[PBEsol ΔSCF on r2SCAN+rVV10 geometries] clean W(110) surface, surface W atom (bonded to 10 W, and to N of the adsorbate; 0.1 Å above the adsorbate-free surface's top heavy atom; one of 4 alike) beside the adsorbed product of the step Ti(NMe2)3* → Ti(NMe2)2* + NMe2* (earlier: Ti(NMe2)4 dissociates at its bond to NMe2), coverage = 0.88/nm2 (remark: its lab check passed, but had no case like this; the product may have lower forms): binding energy of the W 4f7/2 photoemission line (zero at the Fermi level, calibrated using one measured line) = 31.23 eV, ΔBE(W 4f7/2) vs. the substrate peak = -0.16 eV